DFT results

Pt3ZrB (space group Pm-3m, #221) | DFT-LDA | formation energy -0.44 eV per atom
AlAu2Mg (space group Cm, #8) | DFT (PBEsol) | formation energy -0.47 eV per atom
GaZnAl4 (space group P4/mmm, #123) | SevenNet-0 (machine-learned potential) | formation energy 0.02 eV per atom
LaLuPS (space group R3m) | DFT (PBEsol) | formation energy -1.90 eV per atom
Sc2Cu3In2 (space group R-3m) | r2SCAN+SOC | formation energy -0.21 eV per atom
CsTaO3 (space group Cmmm) | MS2 (remark: doubtful: it includes the strain energy of another functional's geometry) | formation energy -2.56 eV per atom
YSi2TaS8 (space group I-4m2, #119) | HSE06 hybrid DFT (remark: doubtful: it includes the strain energy of another functional's geometry) | formation energy -0.96 eV per atom
AlPd2La (space group P6_3/mmc, #194) | mBEEF | formation energy -1.00 eV per atom
Al2Fe3Si (space group P-3m1, #164) | DFT-LDA (remark: doubtful: it includes the strain energy of another functional's geometry) | formation energy -0.46 eV per atom
CdSn2O5 (space group Cmcm) | r2SCAN meta-GGA | formation energy -1.64 eV per atom
SnIr2GeTe8 (space group P-1, #2) | r2SCAN meta-GGA | formation energy -0.21 eV per atom
Al2BaTe4 (space group Cccm, #66) | MS-B86bl (remark: doubtful: it includes the strain energy of another functional's geometry) | formation energy -0.96 eV per atom